r2SCAN-D4//ωB97X-D3(BJ) predicts that the gas-phase ion-pair formation e⁻ + GeHMe3 → GeHMe2⁺ + CH3⁻ + e⁻ (remark: not checked against measurements) has a thermochemical threshold at 0 K of 10.11 eV.
optB88-vdW//rev-vdW-DF2 gives CoH(PF3)3 adsorbed on Co/Si-terminated CoSi(100) precovered with 15.4 Si per nm² (1.56 nm² cell) (remark: the same calculation in rev-vdW-DF2 missed its lab check on clean surfaces; the layer is metastable) a formation energy (reference phases: Co(s), HF(g), PH3(g), H2(g)) of -7.70 eV and a change in adsorption energy relative to the clean surface (positive = weaker binding) of 0.50 eV.
LAK on r2SCAN geometries gives an In atom (with a share of the trapped electrons; neighbours O at 2.13, 2.15 and 2.17 Å; nearest metal Zn at 2.71 Å; 2.02 Å from the defect) at an O vacancy holding one H (charge -1; as H on metal; the missing O was bonded to 2 In, 1 Ga and 1 Zn; nearest metals Zn at 1.8 Å, Ga at 1.9 Å, In at 2.0 Å, In at 2.6 Å and In at 3.8 Å) in amorphous InGaZnO4 of low density (5.24 g/cm³) (remark: such values missed their lab check, which had only other elements; a learned potential made the glass; it may ionize in a larger cell; metals trap two of the electrons, and in HSE06 such forms are almost never as stable as charge +1) a ¹¹⁵In C_Q of -188 MHz and an EFG asymmetry parameter η of 0.74.
RPBE predicts that H2O2 on clean RuAl(110) (1.00 intact molecules per nm²) (remark: the same calculation in r2SCAN+rVV10 missed its lab check; at best metastable, as a reacted form is lower in r2SCAN+rVV10) has a binding energy to the surface (negative if bound) of -0.26 eV.
DFT-r2SCAN gives an ordered alloy with Cd substituting for 1 of 8 Ga atoms in GaN (space group P63mc, No. 186) (B4 parent lattice, cell formula Ga7CdN8, cell symmetry P3m1, total charge 0, shear plane (10-10), shear direction [-12-10], all other stresses zero) (remark: run without spin, though a magnetic state lies lower at the highest stress) a normal strain ε_n across the shear plane at γ = 1.4% of 0.0 %, a normal strain ε_n across the shear plane at γ = 3.5% of 0.1 %, a normal strain ε_n across the shear plane at γ = 7% of 0.3 %, a normal strain ε_n across the shear plane at γ = 10.5% of 0.6 %, a normal strain ε_n across the shear plane at γ = 14% of 1.1 % and a normal strain ε_n across the shear plane at γ = 17.5% of 1.6 %.
DFT-PBEsol predicts that the crystal surface cut parallel to the (7 -1 1) plane of TiN (space group Fm-3m, No. 225) (off-axis (100), non-reconstructed, step termination of lowest PBEsol energy at midpoint μ, min. coordination 3 at N, nitrogen surplus of 0.5 atoms/period after accounting for bulk and terraces) (remark: not checked against measurements) has a surface energy (chemical potentials midway between the pure elements' limits) of 2.02 J m⁻².
harmonic transition-state theory on RPBE//rev-vdW-DF2 predicts that the reaction Al(C2H5)3* → Al(C2H5)2* + C2H5* on Al-terminated θ-CuAl2(001) precovered with 1.1 dmap per nm² (1.83 nm² cell, dmap: 1-dimethylamino-2-propoxide) (remark: the saddle has no imaginary mode on a rigid slab; the saddle is mainly another motion than the bond's breaking; may be too fast, as any rise to the separated fragments isn't counted) has a base-10 logarithm of the reaction probability per incident gas molecule at 300 °C, if not blocked by the layer of -10.7.
r2SCAN+rVV10 predicts that polar orthorhombic (Pca21) ZrO2 with In on 6.25% of the cation sites and compensating vacancies on 1.56% of the O sites ((001) film, equibiaxial strain -2%, one SQS realization, cell contents Zr30In2O63) has a crystal density of 6.220 g/cm³ and an effective infrared-active mode frequency of 319 cm-1.
HSE06 on r2SCAN geometries gives an O atom (bonded to 1 In, 1 Ga and 1 Zn; 3.69 Å from the defect) at interstitial H (charge -1; as a hydroxyl; nearest metals Zn at 2.2 Å, Ga at 2.5 Å, Ga at 2.7 Å, In at 2.8 Å and Ga at 3.0 Å) in amorphous phase of In-Ga-Zn-O with 1:3:2 cation stoichiometry (remark: such values missed their lab check; a learned potential made the glass; it may ionize in a larger cell; metals trap two of the electrons, and in HSE06 such forms are almost never as stable as charge +1; includes a lasting rearrangement of the glass) a ¹⁷O quadrupolar coupling constant C_Q of 2.67 MHz.
DFT (LDA) gives 12.5% Ce-substituted polar orthorhombic ZrO2 (Pca21) with layer-by-layer dopant filling of adjacent cation planes normal to b (no external stress, supercell composition Zr28Ce4O64) an average low-frequency dielectric constant at constant strain of 28.8, a static dielectric tensor component ε_11 at fixed strain, with 1 along the long axis a of 23.2, a clamped static relative permittivity along b of 29.1 and a static relative permittivity ε_r along the polar c-axis at constant strain of 34.1.
rev-vdW-DF2 gives one Mo-for-Al substitution 5.3 Å deep in Al3Ta(110) with Al termination (remark: this method missed its lab check on pure metals) a substitutional formation energy E_form (Mo supplied by solid molybdenum, Al removed to solid aluminum) of 1.61 eV.
r2SCAN+rVV10 gives a 180° ferroelectric domain wall lying in the (10-10) plane of wurtzite BN (IDB* zigzag inversion domain boundary, +2% biaxial strain perpendicular to the c axis) a mean B bond length in the bulk-like region of a domain of 1.583 Å, a mean bond length d_av of B in the domain-wall layer of 1.576 Å and an average bond distance around B in the transition state of domain-wall migration of 1.566 Å.